| Formula | System | Method | Remark | O–Zn bond length [Å] | O–Ti(ads) bond length [Å] |
|---|---|---|---|---|---|
| hydroxylated wurtzite ZnO(0001) with a bridging OH density of 5.6 × 10¹⁴ cm⁻² | surface O atom (bonded to Zn, and to Ti of the adsorbate; 0.6 Å above the adsorbate-free surface's top heavy atom) beside the adsorbed product of the step O-H* + Ti(OiPr)4 → O-Ti(OiPr)3* + iPrOH, θ = 0.92 nm⁻² | r²SCAN+rVV10 | the slab has an unscreened polarization field; the product may have lower forms | 1.92 | 1.72 |